First-principles data

r²SCAN+rVV10 gives a freestanding (001)-oriented Hf$_{0.5}$Zr$_{0.5}$O$_2$ thin film 4 cation layers thick, cut from the ferroelectric orthorhombic Pca2_1 phase (1 O²⁻ per 53 Å² in excess on the positive surface with an equal deficit on the negative surface, 1×2 cell, Hf and Zr occupying alternate planes, polar along c) (remark: not checked against measurements) a bulk energy of the parent phase with respect to monoclinic P21/c bulk of 39.3 meV per cation.

one-shot HSE06 on r²SCAN+rVV10 orbitals and geometries predicts that a free-standing (100) slab of tetragonal (P42/nmc) HfO$_2$ with 8 cation layers (Miller indices referred to a 3.6 × 3.6 × 5.2 Å cell, NH substituted for O, 3 per 37 Å² surface cell on each side) (remark: not checked against measurements) has a bulk energy of the parent phase with respect to monoclinic P21/c bulk of 155.5 meV per cation.

r²SCAN on r²SCAN+rVV10 geometries gives a free-standing (111) film of 5 cation layers cut from polar orthorhombic (Pca21) ZrO2 (polar axis c, with 2 × (F⁻ added on the positive face and O replaced by F on the negative face) per 46 Å² cell) (remark: not checked against measurements) a bulk energy of the parent phase with respect to monoclinic P21/c bulk of 50.0 meV per cation and an electron potential energy in vacuum outside the positive polar surface minus that outside the negative one of 0.01 eV.